FePt2 (space group P63/mmc); HSE06; total magnetic moment per atom 1.44 Bohr magnetons per atom